Computed values

With r2SCAN+rVV10, we obtain for the reaction HfCp(NMe2)3 → C11H22HfN3* + H* (by C-H scission; HfCp(NMe2)3 = (cyclopentadienyl)tris(dimethylamido)hafnium) at a full inhibitor layer of benzenethiol (bound by PhSH → C6H5S* + ½ H2; 2.0 per nm²), less one molecule per cell, on bare W(110) (1.48 nm² cell) (remark: not checked against measurements) a transition-state energy relative to the separated reactants of -1.73 eV, an activation barrier from the adsorbed state of 0.67 eV, a ΔE_TS = E_TS(with inhibitor) − E_TS(without inhibitor), best site on each surface of 1.49 eV and a ΔE_r for forming the adsorbed products from the non-interacting reactants of -3.10 eV.